DD-r²SCAN gives $\mathrm{Ta_{Al}}$ in α-Al$_{2}$O$_{3}$ (R$\bar{3}$c, #167) (most stable geometry for each charge state) (remark: the supercell may bias an open shell's anisotropy; not checked against measurements) a slope of the formation energy with tensile biaxial strain in the (001) plane (charge 0) of -313 meV/% and a slope of the formation energy with tensile strain under uniaxial stress along [100] (charge 0) of -110 meV/%.

DD-r²SCAN predicts that $\mathrm{V_{La}}$-$\mathrm{V_{O}}$ in rhombohedral LaAlO$_{3}$ (R$\bar{3}$c, #167) (most stable geometry for each charge state) (remark: rough, as the host's stress is far from linear; the supercell may bias an open shell's anisotropy; not checked against measurements) has a slope of the formation energy with tensile biaxial strain in the (001) plane (charge 0) of 22 meV/%, a slope of the formation energy with tensile strain under uniaxial stress along [100] (charge 0, minimum over orientations) of -17 meV/% and a slope of the formation energy with tensile strain under uniaxial stress along [100] (charge 0, maximum over orientations) of 42 meV/%.

HSE06 hybrid DFT gives $\mathrm{Cu_{Ga}}$ in β-Ga$_{2}$O$_{3}$ (most stable geometry for each charge state) (remark: the supercell may bias an open shell's anisotropy; not checked against measurements) a slope of the formation energy with tensile biaxial strain in the (001) plane (charge -1, Fermi level at the valence band top) of -54 meV/% and a slope of the formation energy with tensile strain under uniaxial stress along [100] (charge -1, Fermi level at the valence band top) of 12 meV/%.

r2SCAN meta-GGA predicts that $\mathrm{C_{Si}}$-$\mathrm{V_{O}}$ in alpha-quartz SiO$_{2}$ (P3$_{2}$21, #154) (most stable geometry for each charge state) (remark: the supercell may bias an open shell's anisotropy; depends on the cell's size; not checked against measurements) has a slope of the formation energy with tensile biaxial strain in the (001) plane (charge -1, Fermi level at the valence band top) of -15 meV/%, a slope of the formation energy with tensile strain under uniaxial stress along [100] (charge -1, Fermi level at the valence band top, minimum over orientations) of -77 meV/% and a slope of the formation energy with tensile strain under uniaxial stress along [100] (charge -1, Fermi level at the valence band top, maximum over orientations) of 30 meV/%.

r2SCAN meta-GGA gives $\mathrm{Ni_{In}}$ in bixbyite In$_{2}$O$_{3}$ (Ia$\bar{3}$, #206) (most stable geometry for each charge state) (remark: the supercell may bias an open shell's anisotropy; not checked against measurements) a slope of the formation energy with tensile biaxial strain in the (001) plane (charge -1, Fermi level at the valence band top) of 58 meV/%, a slope of the formation energy with tensile strain under uniaxial stress along [110] (charge -1, Fermi level at the valence band top, minimum over orientations) of 17 meV/% and a slope of the formation energy with tensile strain under uniaxial stress along [110] (charge -1, Fermi level at the valence band top, maximum over orientations) of 23 meV/%.

DD-r²SCAN gives $\mathrm{Tc_{Si}}$ in beta-Si$_{3}$N$_{4}$ (P6$_{3}$/m, #176) (most stable geometry for each charge state) (remark: the supercell may bias an open shell's anisotropy; not checked against measurements) a slope of the formation energy with tensile biaxial strain in the (001) plane (charge +1, Fermi level at the valence band top) of -138 meV/%, a slope of the formation energy with tensile strain under uniaxial stress along [100] (charge +1, Fermi level at the valence band top, minimum over orientations) of -92 meV/% and a slope of the formation energy with tensile strain under uniaxial stress along [100] (charge +1, Fermi level at the valence band top, maximum over orientations) of 3 meV/%.

DD-r²SCAN predicts that $\mathrm{N_{O}}$-$\mathrm{V_{Mg}}$ in MgO (most stable geometry for each charge state) (remark: the supercell may bias an open shell's anisotropy; not checked against measurements) has a slope of the formation energy with tensile biaxial strain in the (001) plane (charge -1, Fermi level at the valence band top, minimum over orientations) of -125 meV/%, a slope of the formation energy with tensile biaxial strain in the (001) plane (charge -1, Fermi level at the valence band top, maximum over orientations) of -59 meV/%, a slope of the formation energy with tensile strain under uniaxial stress along [110] (charge -1, Fermi level at the valence band top, minimum over orientations) of -97 meV/% and a slope of the formation energy with tensile strain under uniaxial stress along [110] (charge -1, Fermi level at the valence band top, maximum over orientations) of -20 meV/%.

DD-r²SCAN predicts that Al on La's site in hexagonal La2O3 (P-3m1) (in its lowest form at each charge) (remark: the supercell may bias an open shell's anisotropy; unreliable, as a carrier is only weakly bound; not checked against measurements) has a slope of the formation energy with tensile biaxial strain in the (001) plane (charge -1, Fermi level at the valence band top) of 167 meV/%, a slope of the formation energy with tensile strain under uniaxial stress along [100] (charge -1, Fermi level at the valence band top, minimum over orientations) of 20 meV/% and a slope of the formation energy with tensile strain under uniaxial stress along [100] (charge -1, Fermi level at the valence band top, maximum over orientations) of 38 meV/%.

HSEsol gives $\mathrm{F_{O}}$-$\mathrm{Li_{Zn}}$ in InGaZnO$_{4}$ (P2/m, #10) (ordered-cation model, ground-state structure for each q) (remark: the supercell may bias an open shell's anisotropy; not checked against measurements) a slope of the formation energy with tensile biaxial strain in the (001) plane (charge +2, Fermi level at the valence band top) of 62 meV/% and a slope of the formation energy with tensile strain under uniaxial stress along [100] (charge +2, Fermi level at the valence band top) of -5 meV/%.

HSE06 hybrid DFT predicts that Mg on Ti's site next to N on O's site in anatase TiO2 (I41/amd) (in its lowest form at each charge) (remark: the supercell may bias an open shell's anisotropy; not checked against measurements) has a slope of the formation energy with tensile biaxial strain in the (001) plane (charge 0) of -149 meV/%, a slope of the formation energy with tensile strain under uniaxial stress along [100] (charge 0, minimum over orientations) of -123 meV/% and a slope of the formation energy with tensile strain under uniaxial stress along [100] (charge 0, maximum over orientations) of 5 meV/%.

r2SCAN meta-GGA predicts that F on O's site next to a vacancy of O in monoclinic HfO2 (P21/c) (in its lowest form at each charge) (remark: the pair may not be bound; the supercell may bias an open shell's anisotropy; not checked against measurements) has a slope of the formation energy with tensile biaxial strain in the (001) plane (charge +2, Fermi level at the valence band top) of 43 meV/% and a slope of the formation energy with tensile strain under uniaxial stress along [100] (charge +2, Fermi level at the valence band top) of 73 meV/%.

HSE06 hybrid DFT gives Ti on Hf's site in HfSiO4 (I41/amd) (in its lowest form at each charge) (remark: the supercell may bias an open shell's anisotropy; not checked against measurements) a slope of the formation energy with tensile biaxial strain in the (001) plane (charge -2, Fermi level at the valence band top) of -96 meV/%, a slope of the formation energy with tensile strain under uniaxial stress along [100] (charge -2, Fermi level at the valence band top, minimum over orientations) of -62 meV/% and a slope of the formation energy with tensile strain under uniaxial stress along [100] (charge -2, Fermi level at the valence band top, maximum over orientations) of -29 meV/%.

r2SCAN meta-GGA gives $\mathrm{Cu_{Si}}$ in sinoite (Si$_{2}$N$_{2}$O) (most stable geometry for each charge state) (remark: the supercell may bias an open shell's anisotropy; not checked against measurements) a slope of the formation energy with tensile biaxial strain in the (001) plane (charge -2, Fermi level at the valence band top) of -226 meV/% and a slope of the formation energy with tensile strain under uniaxial stress along [100] (charge -2, Fermi level at the valence band top) of -111 meV/%.

DD-r²SCAN gives $\mathrm{Mg_{Cu}}$ in cuprite Cu$_{2}$O (most stable geometry for each charge state) (remark: the supercell may bias an open shell's anisotropy; not checked against measurements) a slope of the formation energy with tensile biaxial strain in the (001) plane (charge 0, minimum over orientations) of -1 meV/%, a slope of the formation energy with tensile biaxial strain in the (001) plane (charge 0, maximum over orientations) of 60 meV/%, a slope of the formation energy with tensile strain under uniaxial stress along [110] (charge 0, minimum over orientations) of -9 meV/% and a slope of the formation energy with tensile strain under uniaxial stress along [110] (charge 0, maximum over orientations) of 21 meV/%.

r2SCAN meta-GGA gives $\mathrm{C_{O}}$-$\mathrm{N_{O}}$ in baddeleyite (ZrO$_{2}$) (most stable geometry for each charge state) (remark: the supercell may bias an open shell's anisotropy; not checked against measurements) a slope of the formation energy with tensile biaxial strain in the (001) plane (charge +2, Fermi level at the valence band top) of -37 meV/% and a slope of the formation energy with tensile strain under uniaxial stress along [100] (charge +2, Fermi level at the valence band top) of 9 meV/%.

DD-r²SCAN predicts that $\mathrm{Ti_{Hf}}$ in HfZrO$_{4}$ (Pc, #7) (ordered phase of the alloy, minimum-energy defect configuration at each q) (remark: the supercell may bias an open shell's anisotropy; not checked against measurements) has a slope of the formation energy with tensile biaxial strain in the (001) plane (charge -2, Fermi level at the valence band top) of -52 meV/% and a slope of the formation energy with tensile strain under uniaxial stress along [100] (charge -2, Fermi level at the valence band top) of 35 meV/%.

r2SCAN meta-GGA predicts that W on Ge's site in rutile GeO2 (P42/mnm) (in its lowest form at each charge) (remark: the supercell may bias an open shell's anisotropy; not checked against measurements) has a slope of the formation energy with tensile biaxial strain in the (001) plane (charge 0) of -82 meV/% and a slope of the formation energy with tensile strain under uniaxial stress along [100] (charge 0) of -22 meV/%.